crystal  symmetry  system  functional  remark  site spin magnetisation (Voronoi-cell integration) [electrons]  integrated d spin density inside the atomic PAW sphere [electrons]
o-hafnia  Pca21  Mg-on-Hf substitution neighboring a Ta-on-Hf substitution, charge -2, spin 1/2, about C1 symmetry, nucleus: Hf with 7 O at 1.98 to 2.27 Å, 3.88 Å from the atom with the most spin  hybrid DFT (HSE06)  the electron may be partly the host's own  0.005  0.005